Calculated properties

dehydrated amorphous SiO2 with strained, exposed Si sites and 1.4 free OH/nm², C atom (bonded to 2 H, N and C; one of 4 alike) of intact adsorbed Zr(NEtMe)4, θ = 0.69 nm⁻² by PBEsol ΔSCF on r2SCAN+rVV10 geometries (remark: not checked against measurements; one small patch, and a learned potential made the glass; the surface is metastable, as it has a lower form; at best metastable, as a reacted form is lower) => core-level C 1s binding-energy shift (relative to C bonded to 2 H, N and C in gaseous Zr(NEtMe)4) 0.39 eV
Ru(0001), with a quarter layer of O in hcp hollows (2×2), C atom (in CH3O; bonded to 3 H and O) of the adsorbed product of the step MeOH → OMe* + H* (MeOH dissociates at a bond to H), coverage 0.99 per nm² by r2SCAN ΔSCF on r2SCAN+rVV10 geometries (remark: not checked against measurements; the product may have lower forms) => core-level C 1s binding-energy shift (relative to C bonded to 3 H and O in gaseous MeOH, after adding the adsorbate-free surface's work function) -1.49 eV, initial-state part of the C 1s shift (relative to C bonded to 3 H and O in gaseous MeOH, after adding the adsorbate-free surface's work function) 1.25 eV, final-state (screening) part of the C 1s shift (relative to C bonded to 3 H and O in gaseous MeOH, after adding the adsorbate-free surface's work function) -2.74 eV